Within LAK ΔSCF on r2SCAN geometries, an O atom (neighbours Zn at 1.89 Å (which has 3 O), Zn at 1.99 Å (4 O), Zn at 2.10 Å (6 O), In at 2.19 Å (6 O); 2.65 Å from the defect) at an O vacancy (charge 0; the missing O was bonded to 1 In and 3 Zn; nearest metals In at 1.9 Å, Zn at 2.0 Å, Zn at 2.3 Å, Zn at 2.4 Å and In at 2.9 Å) in amorphous In-Zn mixed oxide with a molar In-to-Zn ratio of 1:1 (remark: not checked against measurements; a learned potential made the glass; it may ionize in a larger cell) is found to have a ΔBE(O 1s) relative to the O mean in the defect-free film of 0.05 eV.

Within HSE, As_Ga in 3C-gallium monophosphide (charge -1, spin 1/2, about C3v symmetry, nucleus: As with 3 P at 2.40 to 2.42 Å, part of the defect and with the most spin) is found to have a ⁷⁵As NQCC of -218 MHz, an asymmetry parameter η of 0.00, a spin-up minus spin-down electron count in the atom's Voronoi cell of 0.306 electrons, a l = 0 projected spin population in the atom's PAW sphere of 0.069 electrons, a p-orbital spin population in the atom's PAW sphere of 0.135 electrons and a Nd↑ − Nd↓ in the atom's PAW sphere of 0.002 electrons.

P on Ge's site next to P on Ge's site in diamond-cubic Ge (Fd-3m) (net spin 1 μB at charge +1 and 0 μB at charge 0) was studied in HSE (remark: the pair isn't bound at some charges; such energies were too low in their lab check), where its vertical emission energy for recombination of a conduction band electron with the defect in charge state +1 equals 0.26 eV, its E_abs for electron photoemission to the conduction band from q = 0 (vertical) equals 0.61 eV, its vertical luminescence energy for valence-band hole capture, initial defect charge 0 equals 0.18 eV and its vertical hole photoionization energy of the defect in charge state +1 equals 0.53 eV.

Within GGA-PBEsol, Mg solute at the Σ9(114)[1-10] STGB in bcc W (one solute atom per 0.85 nm²) (remark: only its sign in r2SCAN was checked against measurements) is found to have a free-surface minus interface segregation energy per solute atom (Rice-Wang, negative = embrittling), with the most stable site on either fracture surface of -1.41 eV.

Within rev-vdW-DF2, the reaction Zr(CH3)2* → Zr(CH2)(CH3)* + H* on Al-terminated D023-ZrAl3(110) (remark: this method puts whole depositions too far uphill) is found to have a ΔEr (each adsorbed species calculated separately) of 0.09 eV.

Pd_5 cluster on the hydroxylated (-111) surface of monoclinic HfO2 with 2.3 nm⁻² terminal OH and 2.3 nm⁻² bridging OH (lowest form found, unreacted with the surface) was studied in rev-vdW-DF2 (remark: the same calculation in r2SCAN+rVV10 missed its lab check; a cluster changed between flat and heaped in this method), where its −E_form per atom of the adsorbed cluster, relative to isolated adatoms (positive = stable) equals 0.16 eV, its formation energy per metal atom (reference: bulk metal) equals 1.49 eV, its per-atom atomisation energy of the adsorbed cluster into gas-phase atoms, leaving the clean slab equals 2.53 eV and its splitting energy into 3-atom + 2-atom adsorbed clusters equals 1.65 eV.

Within r²SCAN, an O atom (bonded to 1 In, 1 Ga and 1 Zn; 3.22 Å from the defect) at an O vacancy (charge +2; the missing O was bonded to 1 Ga and 3 Zn; nearest metals Zn at 2.2 Å, Zn at 2.3 Å, Zn at 2.3 Å, Ga at 2.7 Å and Zn at 3.2 Å) in amorphous In-Ga-Zn oxide (In:Ga:Zn = 1:1:2) (remark: such values missed their lab check; a learned potential made the glass) is found to have a ¹⁷O C_Q of 3.62 MHz and an electric field gradient asymmetry parameter of 0.60.

Within r2SCAN-D4//ωB97X-D3(BJ), the gas-phase dissociative ionization e⁻ + CoCp(CO)(NMe3) → Co(CO)(NMe3) + Cp⁺ + 2 e⁻ (remark: not checked against measurements; a ground state's spin is unsure) is found to have a 0 K thermochemical threshold energy of 10.97 eV.

An O atom (bonded to 4 In; 3.94 Å from the defect) at an O vacancy holding one H (charge +1; as H on metal; the missing O was bonded to 4 In; nearest metals In at 2.0 Å, In at 2.4 Å, In at 2.5 Å, In at 2.6 Å and In at 3.4 Å) in non-crystalline In2O3 was studied in r²SCAN (remark: such values missed their lab check; a learned potential made the glass), where its ¹⁷O C_Q equals -1.73 MHz and its electric field gradient asymmetry parameter equals 0.82.

Within r²SCAN, polar orthorhombic (Pca21) HfO2 with Lu on 6.25% of the cation sites and compensating vacancies on 1.56% of the O sites ((001) film at +2% biaxial strain, one quasi-random Hf30Lu2O63 cell, single domain, axis 1 the long one and 3 along the polarization as counted from fluorite) (remark: not checked against measurements) is found to have a stiffness matrix element C44 of 84 GPa, a stiffness matrix element C55 of 59 GPa and a stiffness matrix element C66 of 98 GPa.

the gas-phase abstraction Rh(MeCp)(chd) + Br → Rh(cyclo[CH2CHCHCHCHCH])(MeCp) + HBr (chd: 1,3-cyclohexadiene) was studied in transition-state theory with Eckart tunneling on ωB97M-V//ωB97X-D3(BJ) (remark: not checked against measurements; overstated, as the saddle lies below the reactants), where its log10 of the reaction efficiency k/k_coll at 100 °C in the high-pressure limit equals -2.1, its log10 of the reaction efficiency k/k_coll at 200 °C in the high-pressure limit equals -2.3, its log10 of the reaction efficiency k/k_coll at 300 °C in the high-pressure limit equals -2.4 and its log10 of the reaction efficiency k/k_coll at 400 °C in the high-pressure limit equals -2.4.

Within r2SCAN+rVV10, the band of the bend of CH bonded to two C and Hf (mixed with the C-C stretch of CH bonded to two C and Hf; the 2nd highest in wavenumber of 6 such; 3 modes per cell) at the reacting site after the step Si-H* + Hf(MeCp)2Me(OMe) → Si-Hf(MeCp)2(OMe)* + CH4 on Si(100)-(2×1):H with one H bonded to each Si of every dimer (1.2 nm² cell) (remark: not checked against measurements; the product may have lower forms) is found to have an IR intensity per cell with the field normal to the surface of 0.7 km/mol.

A Zr atom (bonded to 3 N and 5 C, and to N of the surface) of intact adsorbed ZrCp(NMe2)3 on bare cubic TaN(100), distorted (coverage 0.65 per nm²) was studied in r2SCAN on r2SCAN+rVV10 geometries (remark: the thin slab distorts; the surface is metastable, as it has a lower form), where its ground-state partial charge on Zr from Bader analysis equals 2.20 e, its Bader charge on Zr in the core-hole state, including the charge of the hole equals 1.81 e and its adsorbate's uptake of Bader electrons in response to core ionisation (overstates the charge transfer) equals 1.22.

The band of the Ga-O stretch of O bonded to Ga and Si (mixed with the Si-O stretch of O bonded to Ga and Si; 2 modes per cell) at the reacting site after the step O-H* + O-SiH2(NEt2)* → (O)2SiH2* + HNEt2 (earlier: SiH2(NEt2)2 binds at O-H and loses NEt2 as HNEt2) on InGaZnO4 (amorphous, surface OH: 6.9 nm⁻²) (1.2 nm² cell) was studied in r2SCAN+rVV10 (remark: such values missed their lab check in r2SCAN+rVV10; one small patch, and a learned potential made the glass; the product may have lower forms), where its harmonic wavenumber of the lowest mode in the band equals 535 cm⁻¹, its ν̃_harm of the band's highest-wavenumber component equals 562 cm⁻¹, its ν̃_harm (E ⊥ surface) equals 559 cm⁻¹ and its infrared absorption wavenumber (harmonic approx., in-plane field) equals 543 cm⁻¹.

Within TASK on r2SCAN geometries, In2O3 (cubic, Ia-3) with a substitutional Si content of 4.8×10²⁰/cm³ (1.56% of In lattice sites) (periodic array of neutral dopants, site beside 6 O, at the undoped r2SCAN lattice, site symmetry -3, no spin-orbit coupling) (remark: not checked against measurements) is found to have a calculated host bandgap before doping of 2.666 eV.

WO2Cl2(g) + HN(CH3)2(g) → WO2(N(CH3)2)Cl(g) + HCl(g) was studied in transition-state theory with Eckart tunneling on ωB97M-V//ωB97X-D3(BJ) (remark: this method missed its lab check on rates), where its log10 of the reaction efficiency k/k_coll at 100 °C in the high-pressure limit equals -10.8, its log10 of the reaction efficiency k/k_coll at 200 °C in the high-pressure limit equals -9.7, its log10 of the reaction efficiency k/k_coll at 300 °C in the high-pressure limit equals -8.9 and its log10 of the reaction efficiency k/k_coll at 400 °C in the high-pressure limit equals -8.3.

Within LAK on r2SCAN geometries, a Zn atom (bonded to 4 O; 3.95 Å from the defect) at two interstitial H from a split H2 (charge 0; as one H on metal and a hydroxyl; the metals nearest to either H are Zn at 1.7 Å, Zn at 1.7 Å, Zn at 2.3 Å, Zn at 2.4 Å and Zn at 2.6 Å) in amorphous In-Zn oxide (In:Zn = 1:5) (remark: such values missed their lab check; a learned potential made the glass) is found to have a ⁶⁷Zn quadrupolar coupling constant C_Q of -25.9 MHz.

Within ωB97M-V/SMD//B3LYP-D4, the aqueous cleavage of the Sc-N bond of Sc(OH)F(H2O)-NHSc(OH)2(H2O) (a cluster model of ScN) by H2O2 (keeping its O-O bond) (3 further explicit waters, etchant at 1 mol/L, a path on which the metal first binds the new group) (remark: this method missed its lab check; the change with temperature is unreliable; the metal has fewer neighbors than in many solids, so may react far more easily than its film; the metal may hold too few waters; ωB97M-V's barriers on metals are below measured ones; forms with a further bridge, which can be much lower, were left out) is found to have an effective activation Gibbs energy at 80 °C (maximum rise above the lowest preceding minimum, reactants and off-path minima included) of 55.9 kJ/mol and a log10 k (Eyring, per bond, k in s⁻¹, 80 °C, 1 M etchant) of 4.6.

Within r²SCAN, an O atom (bonded to 1 Ti at 1.87 Å and 2 Zr at 2.12 to 2.22 Å; 2.8 Å from the defect's centre; 1.9 Å into the amorphous ZrO2 from the electrode's outer plane) at F on O's site (1.9 Å into the amorphous ZrO2 from the electrode's outer plane) in a stack of amorphous ZrO2 between TiN(001) electrodes with 5.2 more O per nm² (remark: one small model of the interface) is found to have a Bader partial charge q of oxygen (ground state) of -1.25 e and an on-site electron population difference, core-hole state minus ground state, in bands within ~1 eV of EF of 0.00.

Within r2SCAN+rVV10, one H2 molecule in glassy MgAl2O4 (at one cell's bottleneck, in a ring of 2 Al, 2 Mg and 4 O atoms, centred 1.18 Å from the nearest atom of the undisturbed glass, closest contact H to Mg 1.86 Å) (remark: not checked against measurements; a learned potential made the glass; bonds of the glass change) is found to have a permeation activation energy EP (maximum along the most favorable pathway through the glass, measured from the free gas) of 1.54 eV, an activation energy for diffusion, from the most stable site to the top of the easiest path through the glass of 1.41 eV and a zero-point contribution to the permeation barrier of 0.22 eV.

The reaction Nb-O + H2S → Nb-SH + H-O of one molecule with one Nb-O bond in glassy Nb2O5 (at one 3.39 Å bond picked for a low transition state, with the attacked Nb bonded to 5 O, and the leaving O to 2 Nb at angles of 113° and 134° to the bond) was studied in r2SCAN+rVV10 (remark: a learned potential made the glass; other bonds change too; rough, as the saddle's unstable mode wasn't resolved; the attacked bond doesn't fully break; a higher saddle may lie on the way; counted from a lower form of the glass), where its ΔZPE‡ relative to the separated gas molecule and glass host equals 0.04 eV.

Within GGA-PBEsol, the band of the bend of OH bonded to Ga and Hf (mixed with the Hf-O stretch of O bonded to Ga and Hf; Hf-O stretch of OH bonded to Hf; one mode per cell) at the reacting site after the step Hf-O-H* + GaMe3 → Hf-O-GaMe2* + CH4 (earlier: HfCl4 binds at O-H and loses Cl as HCl, then H2O replaces the grafted group's Cl with OH, releasing HCl (three times)) on α-cristobalite SiO2(101) with a single-silanol density of 4.9 nm⁻² (1.6 nm² cell) (remark: such values missed their lab check in r2SCAN+rVV10; the product may have lower forms) is found to have a wave number (harmonic) of 633 cm⁻¹.

V_Ga-H_i in ZB gallium monoarsenide (net spin 1 μB at charge -1 and 0 μB at charge -2) was studied in HSE (remark: such values missed their lab check), where its E_rel (q = -1, from the q = -2 geometry) equals 0.12 eV, its S (q = -1, from the q = -2 geometry) equals 8.5, its accepting-mode phonon energy ħΩ for charge state -1, along the -1/-2 configuration coordinate equals 12 meV, its E_rel (q = -2, from the q = -1 geometry) equals 0.15 eV, its S (q = -2, from the q = -1 geometry) equals 10 and its accepting-mode phonon energy ħΩ for charge state -2, along the -1/-2 configuration coordinate equals 13 meV.

Within PBE0-D3(BJ)/SMD//B3LYP-D4, the aqueous reaction NH2OH + H16O2Si10 (SMILES O[Si]1(O)[SiH]2[SiH2][SiH]3[SiH2][SiH]([SiH2]2)[SiH2][SiH]1[SiH2]3) → H19NO3Si10 (SMILES NO[Si](O)(O)[SiH]1[SiH2][SiH]2[SiH2][SiH2][SiH2][SiH]([SiH2]2)[SiH2]1) (undissociated molecules at 1 mol/L in pure water, no explicit solvent) (remark: checked against only a few measurements) is found to have a Gibbs free energy of reaction at 25 °C of -44.9 kJ/mol.